GGA-PBEsol run on Ba2SbAsO7 (Imma) finished: bulk modulus B = 136 GPa
GGA-PBEsol run on ordered Cs0.5K0.5S (Imm2) finished: bulk modulus B = 14 GPa